crystal  symmetry  functional  orbital-resolved DOS at EF for Hf 5d (eV⁻¹ per Hf atom)  orbital-resolved DOS at EF for Nb 4d (eV⁻¹ per Nb atom)  orbital-resolved DOS at EF for Bi 6s (eV⁻¹ per Bi atom)  orbital-resolved DOS at EF for Bi 6p (eV⁻¹ per Bi atom)
hexagonal Bi2 Hf6 Nb1  P6̄2m, No. 189  DFT (r2SCAN)  0.90  0.79  0.007  0.11